DFT results

Compound & System & Method & Remark & Base-10 logarithm of the limiting high-pressure rate constant k∞ in cm³ molecule⁻¹ s⁻¹ at 100 °C & Base-10 logarithm of the limiting high-pressure rate constant k∞ in cm³ molecule⁻¹ s⁻¹ at 200 °C & Base-10 logarithm of the limiting high-pressure rate constant k∞ in cm³ molecule⁻¹ s⁻¹ at 300 °C & Base-10 logarithm of the limiting high-pressure rate constant k∞ in cm³ molecule⁻¹ s⁻¹ at 400 °C \\
\hline
metathesis reaction GeCl4 + SiH2I2 → GeCl3I + SiH2ClI in the gas phase & - & transition-state theory with Eckart tunneling on PW6B95-D3(BJ)//ωB97X-D3(BJ) & not checked against measurements & -33.8 & -29.8 & -27.2 & -25.3 \\
gas-phase reaction C6H5NH2 + Si(OH)(OSiH3)3 → H2O + Si(OSiH3)3(NHC6H5) & second reactant: a molecular model of a lone silanol; surface modeled: silica & transition-state theory with Eckart tunneling on PW6B95-D3(BJ)//ωB97X-D3(BJ) & not checked against measurements & -33.8 & -30.5 & -28.2 & -26.6 \\
the gas-phase ligand exchange SiCl(CH3)3 + BH3 → SiH(CH3)3 + BH2Cl & - & transition-state theory with Eckart tunneling on r2SCAN-D4//ωB97X-D3(BJ) & not checked against measurements & -19.1 & -17.9 & -17.1 & -16.5 \\
the gas-phase protolysis MoO2Br2 + H2O2 → MoO2(OOH)Br + HBr & - & transition-state theory with Eckart tunneling on PBE0-D3(BJ)//ωB97X-D3(BJ) & the same calculation in ωB97M-V missed its lab check on rates & -20.8 & -19.5 & -18.7 & -18.0 \\
homogeneous gas-phase protolytic reaction between B(CH3)3 and HCOOH producing B(CH3)2(OCHO) and CH4 & - & transition-state theory with Eckart tunneling on r2SCAN-D4//ωB97X-D3(BJ) & the same calculation in ωB97M-V missed its lab check on rates & -18.4 & -17.8 & -17.3 & -16.9 \\
metathesis reaction MoO2F2 + Zn(C2H5)2 → MoO2(C2H5)F + Zn(C2H5)F in the gas phase & - & transition-state theory with Eckart tunneling on r2SCAN-D4//ωB97X-D3(BJ) & not checked against measurements; a lower saddle may exist; overstated, as the saddle lies below the reactants & -13.7 & -14.1 & -14.3 & -14.4 \\
gas-phase silylation Ta((CH3)3CN)(N(CH3)2)3 + Si2H6 → Ta((CH3)3CN)(N(CH3)2)2(SiH3) + SiH3N(CH3)2 & - & transition-state theory with Eckart tunneling on r2SCAN-D4//ωB97X-D3(BJ) & not checked against measurements & -24.6 & -22.8 & -21.6 & -20.7 \\
gas-phase reaction HfCl4 + cyclo[OSiH2OSiH2OSiH2OSiH2] → Hf(OSiH2OSiH2OSiH2OSiH2Cl)Cl3 & second reactant: a molecular model of a siloxane ring of four Si; surface modeled: silica & transition-state theory with Eckart tunneling on ωB97M-V//ωB97X-D3(BJ) & not checked against measurements; another of the model's groups binds in the highest saddle, which may lie too low & -19.5 & -18.7 & -18.1 & -17.7 \\
gas-phase reaction between TiCl4 and CH3 yielding TiCl3 and CH3Cl by abstraction & - & transition-state theory with Eckart tunneling on CCSD(T)//ωB97X-D3(BJ) & not checked against measurements; its basis overbinds saddles with such heavy atoms, so the barrier is probably too low & -17.9 & -16.6 & -15.6 & -15.0 \\
the gas-phase addition MoOF4 + HI → Mo(OH)F4I & - & transition-state theory with Eckart tunneling on CCSD(T)//ωB97X-D3(BJ) & not checked against measurements; may be far slower at low pressure; its basis overbinds saddles with such heavy atoms, so the barrier is probably too low & -30.1 & -26.6 & -24.2 & -22.5 \\
gas-phase protolysis Si(CH3)3(N(CH3)2) + CH3OH → Si(CH3)2(N(CH3)2)(OCH3) + CH4 & - & transition-state theory with Eckart tunneling on PW6B95-D3(BJ)//ωB97X-D3(BJ) & the same calculation in ωB97M-V missed its lab check on rates & -39.9 & -34.7 & -31.3 & -28.8 \\
the gas-phase protolysis Rh(cod)Cp + HCl → Rh(cod)Cl + CpH & cod: 1,5-cyclooctadiene & transition-state theory with Eckart tunneling on PBE0-D3(BJ)//ωB97X-D3(BJ) & the same calculation in ωB97M-V missed its lab check on rates & -24.1 & -21.9 & -20.5 & -19.4 \\
H + MoO2Br2 → HBr + MoO2Br (abstraction, gas phase) & - & transition-state theory with Eckart tunneling on r2SCAN-D4//ωB97X-D3(BJ) & not checked against measurements; a far lower saddle may exist; another path may be far faster & -12.5 & -12.1 & -11.8 & -11.6 \\
gas-phase protolysis Ir(EtCp)(cod) + CH3OH → Ir(CH3O)(cod) + EtCpH & EtCpH: 1-ethylcyclopentadiene, cod: 1,5-cyclooctadiene & transition-state theory with Eckart tunneling on PW6B95-D3(BJ)//ωB97X-D3(BJ) & the same calculation in ωB97M-V missed its lab check on rates; in ωB97M-V at 300 °C it's limited by the products' separation, so only an upper bound; part of the path wasn't followed, so the barrier may be higher & -34.3 & -28.6 & -25.5 & -23.8 \\
gas-phase reaction between MoOCl3 and H2O yielding the addition product Mo(OH)2Cl3 & - & transition-state theory with Eckart tunneling on PW6B95-D3(BJ)//ωB97X-D3(BJ) & not checked against measurements; may be far slower at low pressure & -24.5 & -22.4 & -21.0 & -19.9 \\
gas-phase protolysis Mo(CH2CHCH2)Cp(CO)2 + N2H4 → Mo(CH2CHCH2)(NH2NH)(CO)2 + CpH & - & transition-state theory with Eckart tunneling on ωB97M-V//ωB97X-D3(BJ) & this method missed its lab check on rates & -35.8 & -31.4 & -28.5 & -26.4 \\
gas-phase reaction Hf(CH3O)3Cp + SiH(NH2)3 → HfH(CH3O)2Cp + Si(NH2)3(OCH3) & second reactant: a molecular model of a hydride on nitride; surface modeled: silicon nitride & transition-state theory with Eckart tunneling on ωB97M-V//ωB97X-D3(BJ) & not checked against measurements; another of the model's groups binds in the highest saddle, which may lie too low; overstated, as the saddle lies below the reactants & -17.4 & -17.4 & -17.4 & -17.3 \\
the gas-phase abstraction InF3 + H → InF2 + HF & - & transition-state theory with Eckart tunneling on PBE0-D3(BJ)//ωB97X-D3(BJ) & overstated, as the saddle lies below the reactants & -9.7 & -9.8 & -9.9 & -9.9 \\
gas-phase reaction Si(CH3)3(NHSi(CH3)3) + B(OH)(OSiH3)2 → Si(CH3)3(OB(OSiH3)2) + Si(CH3)3(NH2) & second reactant: a molecular model of boron's hydroxyl; surface modeled: silica & transition-state theory with Eckart tunneling on r2SCAN-D4//ωB97X-D3(BJ) & not checked against measurements & -27.0 & -24.9 & -23.5 & -22.5 \\
the gas-phase oxidative addition RhCl(CO)2 + CH3OH → RhH(CH3O)Cl(CO)2 & - & transition-state theory with Eckart tunneling on CCSD(T)//ωB97X-D3(BJ) & the same calculation in ωB97M-V missed its lab check on rates; may be far slower at low pressure; its basis overbinds saddles with such heavy atoms, so the barrier is probably too low & -24.2 & -22.2 & -20.9 & -19.9 \\
the gas-phase reaction RuO4 + Si(OH)2(OSiH3)2 → RuO3(OSi(OH)(OSiH3)2)(OH) & second reactant: a molecular model of a geminal silanol; surface modeled: silica & transition-state theory with Eckart tunneling on ωB97M-V//ωB97X-D3(BJ) & not checked against measurements & -31.5 & -28.0 & -25.8 & -24.2 \\
gas-phase reaction MoOF4 + cyclo[NHSiH2NHSiH2] → Mo(cyclo[NSiH2NHSiH2])(OH)F4 & second reactant: a molecular model of a silazane ring of two Si; surface modeled: silicon nitride & transition-state theory with Eckart tunneling on CCSD(T)//ωB97X-D3(BJ) & not checked against measurements; a structure keeps a stray imaginary mode; its basis overbinds saddles with such heavy atoms, so the barrier is probably too low & -34.1 & -30.2 & -27.5 & -25.6 \\
the gas-phase ligand exchange Rh(hfac)(CO)2 + AlH3 → RhH(CO)2 + AlH2(hfac) & hfac: hexafluoroacetylacetonate & transition-state theory with Eckart tunneling on PBE0-D3(BJ)//ωB97X-D3(BJ) & not checked against measurements; in ωB97M-V at 300 °C it's limited by collisions, so only an upper bound; overstated, as the saddle lies below the reactants; the pair may be trapped as a complex & -9.4 & -9.3 & -9.3 & -9.2 \\
metathesis reaction WOCl4 + AlH(CH3)2 → WH(O)Cl3 + Al(CH3)2Cl in the gas phase & - & transition-state theory with Eckart tunneling on PW6B95-D3(BJ)//ωB97X-D3(BJ) & not checked against measurements; in ωB97M-V at 300 °C it's limited by collisions, so only an upper bound; one step's saddle wasn't found in DFT; overstated, as the saddle lies below the reactants & -9.5 & -9.5 & -9.4 & -9.4 \\